DFT (PBEsol) gives a neutral C vacancy defect (next to 3 Hf and 3 Nb) in trigonal Nb3TaHf2C6 (No. 164) (supercell size: 48 atoms) a density of electronic states g(E) within roughly 0.4 eV on either side of the Fermi level of 0.317 states/eV per atom. TASK gives Sc5GaTe4 (I4/m) a density of electronic states g(E) within roughly 0.4 eV on either side of the Fermi level of 0.460 states/eV per atom. r2SCAN+rVV10 predicts that neutral antisite Pt on the Ta sublattice in trigonal PtTaS2Se2 (No. 156) (supercell size: 24 atoms) has a density of electronic states g(E) within roughly 0.4 eV on either side of the Fermi level of 0.282 states/eV per atom. DFT (PBEsol) gives a neutral O interstitial in Hf2Fe7 (C2/m) (36-atom cell) a density of electronic states g(E) within roughly 0.4 eV on either side of the Fermi level of 1.042 states/eV per atom, a degree of spin polarisation around EF of -18.36 %, a M_tot per cell of 50.33 Bohr magnetons and a maximum atom-resolved spin moment of 2.142 Bohr magnetons. DFT (PBEsol) gives a neutral Pd interstitial in triclinic Pd4MgAs2 (No. 1) (supercell size: 28 atoms) a density of electronic states g(E) within roughly 0.4 eV on either side of the Fermi level of 0.361 states/eV per atom. hybrid DFT (HSE06) gives a neutral Zn vacancy defect (8-fold site) in trigonal Zn6Au3La2 (No. 157) (supercell size: 33 atoms) a density of electronic states g(E) within roughly 0.4 eV on either side of the Fermi level of 0.510 states/eV per atom. LAK predicts that a Zr substitutional on Pt in Cu3Au-type Pt3Ti (Zr doping level: 16.7%) has a density of electronic states g(E) within roughly 0.4 eV on either side of the Fermi level of 0.759 states/eV per atom. DFT (PBEsol) gives rhombohedral CoInF6 (No. 148) a density of electronic states g(E) within roughly 0.4 eV on either side of the Fermi level of 0.485 states/eV per atom, a degree of spin polarisation around EF of -96.59 % and a maximum atom-resolved spin moment of 3.087 Bohr magnetons. rMS-RPBEl predicts that rhombohedral CrMo7 (No. 166) has a density of electronic states g(E) within roughly 0.4 eV on either side of the Fermi level of 0.694 states/eV per atom. DFT (PBEsol) gives tetragonal Ni5Pd4Fe2Mn (No. 99) a density of electronic states g(E) within roughly 0.4 eV on either side of the Fermi level of 0.849 states/eV per atom, a degree of spin polarisation around EF of -37.11 % and a maximum atom-resolved spin moment of 3.490 Bohr magnetons. DFT (r2SCAN) gives a neutral W vacancy defect (site 1 of 2) in hexagonal W4TaN5 (No. 187) (supercell size: 40 atoms) a density of electronic states g(E) within roughly 0.4 eV on either side of the Fermi level of 0.322 states/eV per atom. r2SCAN+D3(BJ)-ATM+SOC gives tetragonal InPtRh2 (No. 123) a density of electronic states g(E) within roughly 0.4 eV on either side of the Fermi level of 0.835 states/eV per atom. DFT (r2SCAN) gives a N substitutional on O (site 2 of 3) in orthorhombic Cu3Sr2O5 (No. 65) (on 1 of 20 sublattice sites) a density of electronic states g(E) within roughly 0.4 eV on either side of the Fermi level of 0.300 states/eV per atom. DFT (r2SCAN) predicts that neutral interstitial N in monoclinic Cu3Ni4Co (No. 10) (supercell size: 32 atoms) has a density of electronic states g(E) within roughly 0.4 eV on either side of the Fermi level of 0.927 states/eV per atom, a degree of spin polarisation around EF of -53.19 %, a M_tot per cell of 14.07 Bohr magnetons and a maximum atom-resolved spin moment of 2.059 Bohr magnetons. HISS predicts that an Al substitutional on Fe (next to 4 Fe, 2 Pd and 6 Pt) in monoclinic PdPt4Fe5 (No. 10) (on 1 of 20 sublattice sites) (remark: doubtful: the cell isn't fully relaxed) has a density of electronic states g(E) within roughly 0.4 eV on either side of the Fermi level of 0.170 states/eV per atom, a degree of spin polarisation around EF of -18.73 %, a M_tot per cell of 71 Bohr magnetons and a maximum atom-resolved spin moment of 3.573 Bohr magnetons. DFT (PBEsol) predicts that a Bi substitutional on Au in L12 Cu3Au (No. 221) (on 1 of 8 sublattice sites) has a density of electronic states g(E) within roughly 0.4 eV on either side of the Fermi level of 0.289 states/eV per atom. HSE06+D3(BJ) gives a neutral S interstitial in trigonal NbHf3S8 (No. 164) (supercell size: 36 atoms) a density of electronic states g(E) within roughly 0.4 eV on either side of the Fermi level of 0.154 states/eV per atom. DFT (PBEsol) gives La substituting for Ba in Ba2MgGa7 (P-4m2) (10% La) a density of electronic states g(E) within roughly 0.4 eV on either side of the Fermi level of 0.299 states/eV per atom. hybrid DFT (HSE06) gives a Ga substitutional on Hf (4-fold site) in tetragonal Hf3Si2 (No. 127) (on 1 of 18 sublattice sites) a density of electronic states g(E) within roughly 0.4 eV on either side of the Fermi level of 0.413 states/eV per atom. hybrid DFT (HSE06) gives monoclinic Ga2Al2Se3S2 (No. 8) a density of electronic states g(E) within roughly 0.4 eV on either side of the Fermi level of 0.178 states/eV per atom. DFT (r2SCAN) gives rhombohedral EuRbS2 (No. 166) a density of electronic states g(E) within roughly 0.4 eV on either side of the Fermi level of 0.552 states/eV per atom, a degree of spin polarisation around EF of 93.94 % and a maximum atom-resolved spin moment of 6.371 Bohr magnetons. r2SCAN+SOC gives a neutral Bi vacancy defect (12-fold site) in monoclinic Bi2Mg (No. 12) (supercell size: 36 atoms) (remark: doubtful: the cells may differ in a second way, such as a distortion that only some of them made, so their differences needn't come from the stated change) a density of electronic states g(E) within roughly 0.4 eV on either side of the Fermi level of 0.386 states/eV per atom. DFT (r2SCAN) predicts that tetragonal Mo5Sb4 (No. 87) has a density of electronic states g(E) within roughly 0.4 eV on either side of the Fermi level of 0.567 states/eV per atom. rev-vdW-DF2 gives a S substitutional on P (next to 3 Hf and 3 Zr) in trigonal Zr3HfSb2P2 (No. 156) (on 1 of 8 sublattice sites) a density of electronic states g(E) within roughly 0.4 eV on either side of the Fermi level of 0.282 states/eV per atom.